Task: estimate the PBEsol result for CoFe8Ni3 in P2/m.
Answer: atomic volume 11.1 Å3/atom

Task: estimate the LDA result for Cd2Sn2STe3 in P4mm (remark: doubtful).
Answer: refractive index n (λ = 589 nm) 3.813 and optical extinction coefficient at a wavelength of 589 nm 2.786